Task: estimate the WC result for YMgLaAg (F-43m) (remark: doubtful: it includes the strain energy of another functional's geometry).
Answer: formation energy per atom -0.1 eV atom⁻¹

Q: What does HSE06 hybrid DFT give for W2ZnO4 (Fd-3m)?
A: The formation energy per atom is -1.2 eV atom⁻¹.

Task: estimate the HSE06 hybrid DFT result for AuAg (I41/amd).
Answer: formation energy per atom -0.1 eV atom⁻¹
As measured, Ag0.5Au0.5 (alloy, Fm-3m) has a formation enthalpy of -0.95 kcal/mol (solid solution).

Task: estimate the vdW-DF3-opt1 result for Cs2Mg2PBi (P4mm) (remark: doubtful: it includes the strain energy of another functional's geometry).
Answer: formation energy per atom -0.6 eV atom⁻¹